DFT results

Q: What does r2SCAN+rVV10 give for a shorted capacitor of tetragonal (P4mm) KNbO3 (001) between TiC(001) electrodes (16 cation planes thick, ending in NbO2 below and KO above, rock-salt TiC strained to fit the film, abrupt single-domain model) (remark: not checked against measurements; the electrode is strained by up to 8.1%; sensitive to the k-mesh; carriers spilled into the film in r2SCAN+rVV10, so barriers and fields reflect a pinned band edge, not the interface)?
A: The difference in average electron barrier height of the two interfaces (polarization up minus down) is -0.07 eV.

Task: estimate the r2SCAN on HSE06 geometries result for Hf-site Ni ($\mathrm{Ni_{Hf}}$) in m-hafnium(IV) oxide (charge -1, spin 1/2, about C1 symmetry, nucleus: O with 2 Hf at 2.01 to 2.08 Å and 1 Ni at 2.14 Å, 2.14 Å from the atom with the most spin) (remark: the ground state is unsure).
Answer: ¹⁷O quadrupole coupling constant -2.45 MHz and local spin population from Voronoi analysis 0.083 electrons